{"compound": "Pt(111) with adsorbed AlH2", "method": "rev-vdW-DF2", "remark": "a bond is so stretched that an adsorbate may be little more than its pieces", "smallest bond length between Al of the adsorbate and Pt of the surface [angstrom]": 2.36, "smallest bond length between H of the adsorbate and Pt of the surface [angstrom]": 1.60}